Simulation summary

When a film of La2Zr2O7(110) [Fd-3m] on GaP(110) [F-43m] is calculated with r²SCAN+rVV10, the work of separation is 0.89 J/m², the shortest distance across is 1.92 Å and the interface dipole is -1.74 eV.